DFT (r2SCAN) gives ScHf2Zr7 [Immm, no. 71] an electrons per atom (filled shells, Sc 3d) of 1.7, a band centre from the Fermi level (filled shells, Sc 3d) of -1.10 eV, an electrons per atom (filled shells, Hf 5d) of 3.1, a band centre from the Fermi level (filled shells, Hf 5d) of -1.50 eV, an electrons per atom (filled shells, Zr 4d) of 3.1 and a band centre from the Fermi level (filled shells, Zr 4d) of -1.37 eV.